First-principles data

At the r²SCAN+U level, NiAsO4 in P21/c, no. 14 shows a shear modulus of 96 GPa and a Young's modulus of 245 GPa.
At the r²SCAN level, MnNb2 in I4/mmm, no. 139 shows a shear modulus of 75 GPa and a Young's modulus of 202 GPa.
According to r²SCAN+rVV10, CdTe2 in Pa-3 has a shear modulus of 18 GPa and a Young's modulus of 47 GPa.
At the r²SCAN+rVV10 level, AlP3O6N2 in C2, no. 5 shows a shear modulus of 46 GPa and a Young's modulus of 93 GPa.
According to r²SCAN, Cr2AlC MAX phase in P63/mmc has a shear modulus of 134 GPa and a Young's modulus of 317 GPa. As measured, Cr2AlC (P63/mmc) has a shear modulus of 116 GPa (sample of density 5.1 g/cm3) and a Young's modulus of 288 GPa (sample of density 5.1 g/cm3).
At the r²SCAN+U level, FeY3O6 in Cmc21, no. 36 shows a shear modulus of 66 GPa and a Young's modulus of 172 GPa.
At the r²SCAN level, Mn2BaO4 in I41/a, no. 88 shows a shear modulus of 30 GPa and a Young's modulus of 83 GPa.
At the r²SCAN level, GaZnPt4Mn2 in P4/mmm, no. 123 shows a shear modulus of 77 GPa and a Young's modulus of 204 GPa.